crystal, space group, system, method, remark, result
BaZnGa, P63/mmc, "cesium replacing barium, sublattice concentration 1/8", PBEsol, -, DOS near EF (about ±0.4 eV) 0.839 states/eV per atom
rock-salt GaTe, Fm-3m, -, r2SCAN+SOC, doubtful, DOS near EF (about ±0.4 eV) 0.461 states/eV per atom
ZrOsAs, P31m, -, PBEsol, -, DOS near EF (about ±0.4 eV) 0.486 states/eV per atom
NbRhP, Pnma, "neutral phosphorus monovacancy, simulation box of 24 atoms", PBEsol, -, DOS near EF (about ±0.4 eV) 0.583 states/eV per atom
tetragonal YC2, -, "bromine replacing carbon, sublattice concentration 1/16", HSE06, -, DOS near EF (about ±0.4 eV) 0.205 states/eV per atom
YRuP, P-62m, "neutral hydrogen at an interstitial site, simulation box of 27 atoms", HSE06, -, DOS near EF (about ±0.4 eV) 0.245 states/eV per atom
HfMoSb, I4/mmm, -, OFR2, -, DOS near EF (about ±0.4 eV) 0.332 states/eV per atom
Ta4VN5, P-6m2, "bismuth replacing vanadium, sublattice concentration 1/4", HSE06, -, DOS near EF (about ±0.4 eV) 0.115 states/eV per atom
Al5BN3As3, P3m1, "silicon replacing arsenic (site 3 of 3), sublattice concentration 1/12", LDA, -, DOS near EF (about ±0.4 eV) 0.134 states/eV per atom
Hf7TaC6N2, Cm, "neutral Hf vacancy (site 1 of 7), 48-atom cell", r²SCAN, -, DOS near EF (about ±0.4 eV) 0.169 states/eV per atom
RuAl6, Cmcm, -, SCAN+rVV10, -, DOS near EF (about ±0.4 eV) 0.275 states/eV per atom
TiTaNb6, Amm2, "zirconium replacing niobium (site 2 of 4), sublattice concentration 1/24", r²SCAN, -, DOS near EF (about ±0.4 eV) 1.384 states/eV per atom
Hf6NiPd5Ga6, P-6, pair in the close arrangement, r2SCAN+rVV10, -, DOS near EF (about ±0.4 eV) 0.365 states/eV per atom; pairwise interaction energy ΔE_int (positive = repulsive) -0.061 eV
SrCaAuSi3, Fmmm, "neutral Ca-on-Sr antisite, 24-atom cell", MS-B86bl, -, DOS near EF (about ±0.4 eV) 0.199 states/eV per atom
Mo4W2Si3, C2, -, TPSS, -, DOS near EF (about ±0.4 eV) 0.464 states/eV per atom
NbO-type WN, -, -, rMS-RPBEl, -, DOS near EF (about ±0.4 eV) 0.283 states/eV per atom
Sc3Pt2Au, P4/mmm, "neutral platinum-on-gold antisite, simulation box of 24 atoms", HSE06, -, DOS near EF (about ±0.4 eV) 0.448 states/eV per atom
Hf5IrNi2, Fmmm, "neutral nickel-on-hafnium antisite (15-fold site), simulation box of 32 atoms", r2SCAN+rVV10, -, DOS near EF (about ±0.4 eV) 0.873 states/eV per atom
AuAg2, P-62m, "palladium replacing gold (site 1 of 2), sublattice concentration 1/9", PBEsol, -, DOS near EF (about ±0.4 eV) 0.288 states/eV per atom
L12 Pt3Sn, -, "gold replacing tin, sublattice concentration 1/8", WC, -, DOS near EF (about ±0.4 eV) 0.512 states/eV per atom
Pd5Ag, P4/mmm, "neutral palladium monovacancy (site 3 of 3), simulation box of 54 atoms", HSE06, -, DOS near EF (about ±0.4 eV) 0.925 states/eV per atom
Re2Al, I4/mmm, -, SOGGA, -, DOS near EF (about ±0.4 eV) 0.428 states/eV per atom
Ni8Sb, I4/mmm, "neutral Ni vacancy (next to 10 Ni and 2 Sb), 27-atom cell", HSE06, -, DOS near EF (about ±0.4 eV) 0.339 states/eV per atom; degree of spin polarisation around EF -21.10 %; total spin magnetic moment of the cell 17.32 μ_B; highest spin magnetic moment among all atomic sites 0.932 μ_B
full-Heusler Co2FeSi, -, "palladium replacing iron, sublattice concentration 1/8", TASK, -, DOS near EF (about ±0.4 eV) 0.281 states/eV per atom; degree of spin polarisation around EF -1.06 %; highest spin magnetic moment among all atomic sites 3.113 μ_B